Calculated properties

Crystal & Symmetry & Case & Functional & Remark & Substitutional energy [eV] \\
\hline
Hf3RhCu2Al3 & P31m & Ga substituting for Al, 1 in 9 & DFT-PBEsol & - & 0.02 \\
MnCo$_{2}$Ge & Fm$\bar{3}$m & Ga$_{Ge}$, 1-in-8 replacement & DFT-PBEsol & - & -0.02 \\
tellurium & P3$_{1}$21 & Cu$_{Te}$, 1-in-27 replacement & PBEsol+D3(BJ) & doubtful: it includes the strain energy of another functional's geometry & 0.73 \\
CoPtNiAl & Cm & Fe substituting for Al, 1 in 9 & DFT-PBEsol & - & 0.50 \\
Ni$_{2}$Mn$_{3}$O$_{8}$ & C2/m & Fe$_{Ni}$, 1-in-8 replacement & DFT-PBEsol & - & -0.80 \\
tellurium dioxide & P2$_{1}$2$_{1}$2$_{1}$ & Mn$_{Te}$, 1-in-8 replacement & DFT-r2SCAN & - & -0.99 \\
Co$_{2}$Pt$_{3}$Ni$_{4}$ & C2/m & Mn$_{Pt}$ (next to 3 Co, 7 Ni and 2 Pt), 1-in-12 replacement & SevenNet-l3i5 (machine-learned potential) & - & 0.14 \\
PbO2 & Pnma & Sn substituting for Pb, 1 in 8 & r²SCAN+SOC & doubtful: it includes the strain energy of another functional's geometry & -2.50 \\
Y5ScN6 & C2/m & La substituting for Y (site 3 of 3), 1 in 15 & DFT-HSE06 & doubtful: it includes the strain energy of another functional's geometry & 1.63 \\
Ga$_{6}$AlSb$_{7}$ & Imm2 & Ge$_{Ga}$ (site 2 of 3), 1-in-12 replacement & DFT (LDA) & doubtful: it includes the strain energy of another functional's geometry & 1.02 \\
Y$_{5}$BSe$_{4}$ & I4/m & In$_{Y}$ (next to 2 B and 4 Se), 1-in-15 replacement & DFT (LDA) & doubtful: it includes the strain energy of another functional's geometry & 3.78 \\
YCuPbS$_{3}$ & Pnma & Bi$_{Pb}$, 1-in-8 replacement & DFT-PBEsol & doubtful & 1.54 \\
ordered In$_{0.5}$Ga$_{0.5}$N & Cm & Ge$_{In}$ (site 2 of 4), 1-in-8 replacement & MACE-MPA-0 (machine-learned potential) & - & -0.10 \\
Cr2TiNbN4 & P1 & C substituting for N (site 5 of 8), 1 in 16 & SevenNet-l3i5 (machine-learned potential) & - & 0.80 \\
Ca2Nb2O7 & Fd-3m & K substituting for Ca, 1 in 8 & DFT-HSE06 & - & 5.02 \\
In$_{3}$Ga$_{3}$SeTe$_{5}$ & Cm & Al$_{Ga}$ (site 2 of 3), 1-in-9 replacement & r²SCAN+D3(BJ) & - & -0.20 \\
ordered In$_{0.5}$Ga$_{0.5}$As & Pmm2 & P$_{As}$ (next to 3 Ga and 1 In), 1-in-12 replacement & DFT-HSE06 & - & 0.03 \\
Ti2GaN & P63/mmc & Al substituting for Ga, 1 in 8 & r²SCAN+rVV10 & - & 0.21 \\
Hf$_{2}$MoPd & P4/mmm & Pb$_{Mo}$, 1-in-8 replacement & PET-OMat-S (machine-learned potential) & - & 0.95 \\
ScNiGa$_{4}$ & P2$_{1}$/m & Pb$_{Ga}$ (2-fold site), 1-in-16 replacement & GAM & doubtful: it includes the strain energy of another functional's geometry & 1.64 \\
NbWV$_{2}$O$_{8}$ & Cm & N$_{O}$ (site 4 of 8), 1-in-24 replacement & DFT (LDA) & doubtful: it includes the strain energy of another functional's geometry & 2.08 \\
LaPd$_{4}$Al & Cmmm & Ba$_{La}$, 1-in-6 replacement & DFT-r2SCAN & - & 1.21 \\
In$_{5}$Al$_{2}$P$_{7}$ & P1 & Si$_{In}$ (site 2 of 5), 1-in-10 replacement & DFT-HSE06 & doubtful & 1.46 \\
Ba$_{3}$Au$_{4}$Cu$_{2}$ & C2/m & Li$_{Cu}$, 1-in-6 replacement & PET-OMat-S (machine-learned potential) & - & -0.38 \\
ST12 germanium & - & Bi$_{Ge}$ (site 1 of 2), 1-in-48 replacement & DFT-r2SCAN & - & 1.23 \\
MnFeSi2 & P4/mmm & Co substituting for Fe, 1 in 8 & DFT-PBEsol & - & -0.15 \\
IrGe$_{4}$ & P3$_{1}$21 & Y$_{Ir}$, 1-in-6 replacement & optB88-vdW & doubtful: it includes the strain energy of another functional's geometry & 1.22 \\
MoP & P3m1 & In substituting for Mo, 1 in 18 & DFT-HSE06 & - & 4.55 \\
Ta$_{2}$CSeTe & P3m1 & P$_{C}$, 1-in-7 replacement & r²SCAN+D3(BJ) & - & 0.40 \\
Ti$_{2}$MoPd & P4/mmm & substitutional vanadium on the Mo site, 1-in-8 replacement & DFT-r2SCAN & - & 0.35 \\
NaPdTl2F6 & I4/mmm & Ge substituting for Tl, 1 in 6 & TM & doubtful: it includes the strain energy of another functional's geometry & -0.13 \\
wurtzite-kesterite copper zinc silicon sulfide & - & Sb$_{Si}$, 1-in-4 replacement & DFT-r2SCAN & - & 2.66 \\